Relaxed structures from a DFT study of these cases:
- Sc in place of one Cu atom in the top plane of the Cu(111) surface
- Sc in place of one Cu atom 2.1 Å below the Cu(111) surface
- Sc in place of one Cu atom 4.1 Å below the Cu(111) surface

They can include metastable forms, forms that only their symmetry keeps from distorting, and reference structures, such as a clean host or a free molecule. Many lattices were held, and may come from another functional. Learned potentials proposed many of the starting structures, and made any amorphous part.

A slab (53 Cu and 1 Sc atoms), relaxed in rev-vdW-DF2 with the first 18 atoms held:
54
Lattice="7.6515 0 0 -3.8258 6.6264 0 0 0 23.9" pbc="T T F"
Cu 0 0 5.5
Cu 2.55 0 5.5
Cu 5.101 0 5.5
Cu -1.275 2.209 5.5
Cu 1.275 2.209 5.5
Cu 3.826 2.209 5.5
Cu -2.55 4.418 5.5
Cu 0 4.418 5.5
Cu 2.55 4.418 5.5
Cu 0 1.472 7.583
Cu 2.551 1.472 7.583
Cu 5.101 1.472 7.583
Cu -1.275 3.681 7.583
Cu 1.275 3.681 7.583
Cu 3.826 3.681 7.583
Cu -2.551 5.89 7.583
Cu 0 5.89 7.583
Cu 2.55 5.89 7.583
Cu 1.275 0.736 9.658
Cu 3.827 0.736 9.663
Cu 6.374 0.736 9.663
Cu -0.001 2.946 9.663
Cu 2.551 2.946 9.663
Cu 5.101 2.945 9.662
Cu -1.274 5.152 9.663
Cu 1.274 5.153 9.665
Cu 3.825 5.152 9.663
Cu 1.274 2.213 11.73
Cu 3.826 2.208 11.737
Cu 6.373 2.209 11.737
Cu 0.003 4.419 11.75
Cu 2.545 4.418 11.749
Cu 5.1 4.414 11.737
Cu -1.272 6.623 11.73
Cu 1.273 6.621 11.749
Cu 3.821 6.623 11.73
Cu 0.003 1.467 13.798
Cu 2.541 1.467 13.798
Cu 5.097 1.473 13.82
Cu -1.28 3.678 13.82
Cu 3.825 3.677 13.82
Cu -2.552 5.895 13.798
Cu 1.273 3.698 13.863
Cu 0.014 5.879 13.863
Cu 2.533 5.879 13.861
Cu 1.271 0.733 15.879
Cu 3.806 0.765 15.88
Cu 6.385 0.765 15.879
Cu -0.028 2.912 15.88
Cu 2.567 2.912 15.88
Cu 5.096 2.941 15.906
Cu -1.317 5.145 15.88
Cu 3.856 5.145 15.879
Sc 1.27 5.15 16.426

A slab (53 Cu and 1 Sc atoms), relaxed in rev-vdW-DF2 with the first 18 atoms held:
54
Lattice="7.6515 0 0 -3.8258 6.6264 0 0 0 23.9" pbc="T T F"
Cu 0 0 5.5
Cu 2.55 0 5.5
Cu 5.101 0 5.5
Cu -1.275 2.209 5.5
Cu 1.275 2.209 5.5
Cu 3.826 2.209 5.5
Cu -2.55 4.418 5.5
Cu 0 4.418 5.5
Cu 2.55 4.418 5.5
Cu 0 1.472 7.583
Cu 2.551 1.472 7.583
Cu 5.101 1.472 7.583
Cu -1.275 3.681 7.583
Cu 1.275 3.681 7.583
Cu 3.826 3.681 7.583
Cu -2.551 5.89 7.583
Cu 0 5.89 7.583
Cu 2.55 5.89 7.583
Cu 1.269 0.74 9.657
Cu 3.825 0.738 9.672
Cu 6.382 0.74 9.657
Cu 0 2.938 9.657
Cu 2.555 2.948 9.681
Cu 5.096 2.948 9.681
Cu 3.825 5.149 9.682
Cu -1.277 5.153 9.672
Cu 1.276 5.153 9.672
Cu 2.531 0.011 11.737
Cu 5.12 0.011 11.737
Cu -0.001 4.396 11.737
Cu 0 0.005 11.75
Cu -1.273 2.208 11.75
Cu 1.272 2.208 11.75
Cu 3.825 2.203 11.782
Cu -2.547 4.42 11.781
Cu 2.546 4.42 11.781
Cu 0 1.477 13.855
Cu 2.535 1.513 13.874
Cu 5.116 1.514 13.873
Cu -1.305 3.65 13.873
Cu 1.304 3.649 13.873
Cu 3.825 3.682 13.88
Cu -2.595 5.886 13.874
Cu 2.594 5.886 13.873
Sc 0 5.89 14.009
Cu 1.284 0.736 15.919
Cu 6.366 0.735 15.918
Cu 0 2.964 15.917
Cu 2.559 2.954 15.971
Cu 5.091 2.954 15.971
Cu 3.825 5.147 15.971
Cu 3.825 0.774 16.136
Cu -1.307 5.141 16.139
Cu 1.306 5.141 16.139

A slab (53 Cu and 1 Sc atoms), relaxed in rev-vdW-DF2 with the first 18 atoms held:
54
Lattice="7.6515 0 0 -3.8258 6.6264 0 0 0 23.9" pbc="T T F"
Cu 0 0 5.5
Cu 2.55 0 5.5
Cu 5.101 0 5.5
Cu -1.275 2.209 5.5
Cu 1.275 2.209 5.5
Cu 3.826 2.209 5.5
Cu -2.55 4.418 5.5
Cu 0 4.418 5.5
Cu 2.55 4.418 5.5
Cu 0 1.472 7.583
Cu 2.551 1.472 7.583
Cu 5.101 1.472 7.583
Cu -1.275 3.681 7.583
Cu 1.275 3.681 7.583
Cu 3.826 3.681 7.583
Cu -2.551 5.89 7.583
Cu 0 5.89 7.583
Cu 2.55 5.89 7.583
Cu 0 2.914 9.646
Cu -1.302 5.169 9.646
Cu 1.302 5.169 9.646
Cu 1.277 0.737 9.676
Cu 3.826 0.73 9.698
Cu 6.374 0.737 9.676
Cu 2.545 2.948 9.698
Cu 5.106 2.948 9.698
Cu 3.826 5.151 9.676
Cu 0 0 11.777
Cu 2.531 0.039 11.798
Cu 5.12 0.039 11.798
Cu 1.3 2.171 11.798
Cu 3.826 2.208 11.8
Cu 6.351 2.172 11.798
Sc 0.001 4.417 11.835
Cu 2.595 4.414 11.798
Cu 5.057 4.414 11.798
Cu 0 1.484 13.886
Cu 2.559 1.477 13.925
Cu 5.092 1.477 13.925
Cu 3.826 3.671 13.925
Cu -2.541 5.884 13.887
Cu 2.54 5.884 13.886
Cu -1.312 3.66 13.993
Cu 1.311 3.66 13.993
Cu 0 5.932 13.993
Cu 1.273 0.735 15.956
Cu 3.825 0.744 16.033
Cu 6.378 0.735 15.956
Cu 0 2.938 16.018
Cu 2.557 2.941 16.033
Cu 5.094 2.941 16.033
Cu -1.282 5.157 16.018
Cu 1.281 5.157 16.018
Cu 3.825 5.155 15.956
